DFT results

formula; space group; case; functional; remark; result
β-Ga2O3; -; substitutional Co on the Ga site (CoGa), charge +1, spin 1/2, on the Ga site with 6 O at a mean 2.00 Å, about Cs symmetry, nucleus: Ga with 6 O at 1.92 to 2.13 Å, 3.09 Å from the atom with the most spin, mean of 2 alike; PBEsol on HSE06 geometries; -; "quadrupole coupling eQVzz/h of ⁶⁹Ga 9.72 MHz; net spin on the atom (in its Voronoi cell) 0.001 electrons"
InGaZnO4; P2/m; substitutional Os on the Ga site (OsGa), with its cations ordered, net spin 2 μB at charge +1 and 3 μB at charge 0; DD-r2SCAN; "a lower electronic state was found; such values missed their lab check"; "vertical photoionization energy (electron release from charge 0) 2.14 eV; vertical emission energy if radiative (hole capture at charge 0) 1.94 eV"
gas-phase reaction ScCl3(PMe3) → ScCl3 + PMe3; -; -; r2SCAN-D4//PBE0-D3(BJ); not checked against measurements; bond dissociation enthalpy at 298 K 152.5 kJ/mol
rutile SnO2; P42/mnm; interstitial Au; r²SCAN; "the spin is unsure; a lower state may be missing"; "unpaired electrons (charge +4) 1; unpaired electrons (charge +3) 0.0; unpaired electrons (charge +2) 1; unpaired electrons (charge +1) 0.0; local moment on the Au atom (charge +4, in its PAW sphere) 0.33 μB; local moment on the Au atom (charge +2, in its PAW sphere) 0.41 μB"
gaseous RuMe⁻; -; triplet, anion of: methylruthenium; r2SCAN-D4//ωB97X-D3(BJ); -; electronic energy of the quintet relative to the triplet 0.39 eV
NH2/C54-TiSi2(001), clean surface; -; coverage 0.64 per nm², intact; RPBE; "not checked against measurements; the thin slab distorts; the surface is metastable, as it has a lower form"; adsorption energy (negative if bound) -3.16 eV
otherwise clean Si(001)-2×1, with one C atom in the nearest like top site that isn't bonded to the site; -; "reaction SiH2Cl* → SiHCl* + H* (decomposition of an adsorbed fragment; the group's H moves to a surface Si atom that is three or more bonds from its site, and its Si atom bonds to a surface C atom that is two bonds from its site) at the two atoms of one dimer (Si-SiH2Cl and Si-Cl), 2.36 nm² cell"; rev-vdW-DF2//r2SCAN+rVV10; "r2SCAN+rVV10 missed its lab check on barriers; a lower path may exist; the reference surface relaxed to a lower form"; "activation barrier 1.40 eV; reverse barrier 1.77 eV"
B2 NiAl; Pm-3m; substitutional Mo on the Ni site (MoNi); GGA-PBEsol; not checked against measurements; "relaxation volume 7.8 Å³; slope of the formation energy with tensile biaxial strain in the (001) plane -59 meV/%; slope of the formation energy with tensile strain under uniaxial stress along [100] -18 meV/%"
ALD surface step HI* + Cl* → HCl* + I* on Mo(110) with 8.9 nm⁻² of preadsorbed Cl; -; 1.12 nm² cell; harmonic transition-state theory on rev-vdW-DF2; "this method missed its lab check on clean surfaces' barriers; the layer rearranges into a higher form than its reference, and a lower one may exist"; log10 of the backward rate constant in s⁻¹ (300 °C, per site at unit coverages) 3.9
polar orthorhombic (Pca21) ZrO2 with Al on 6.25% of the cation sites, Ga on 6.25% of the cation sites and compensating vacancies on 3.12% of the O sites; -; stress-free, one quasi-random Zr28Al2Ga2O62 cell, lowest unconstrained path found for polarization reversal in 32 formula units; r2SCAN+rVV10; "not checked against measurements; the polar phase is strongly distorted; the saddle is unconfirmed"; switching barrier 59.6 meV per formula unit
Si vacancy near the interface of HfO2/SiO2 on Si0.75Ge0.25(001) strained to Si; -; 7.3 Å into the Si0.75Ge0.25 from interface 1, the upper (001) face of Si0.75Ge0.25 against SiO2, at a site bonded to 2 Ge + 2 Si; r²SCAN; "one site in one model; shallow levels aren't counted; a charge may be bound only by the small cell"; stable charge across the gap of Si0.75Ge0.25 -4 e
the aqueous cleavage of the Ti-N bond of Ti(OOH)(OH)2-NHTi(OH)3 (a cluster model of titanium nitride in peroxide) by H2O2 (keeping its O-O bond); -; 3 further explicit waters, etchant at 1 mol/L, a path on which the metal first binds the new group; LC-ωPBE-D3(BJ)/SMD//B3LYP-D4; "this method missed its lab check; the metal has fewer neighbors than in many solids, so may react far more easily than its film; the metal may hold too few waters; ωB97M-V's barriers on metals are below measured ones; forms with a further bridge, which can be much lower, were left out"; "Gibbs energy barrier at 25 °C (largest rise from the reactants or any minimum reached first) 60.1 kJ/mol; log10 of the Eyring rate per bond in s⁻¹ (25 °C, 1 mol/L of etchant) 2.3"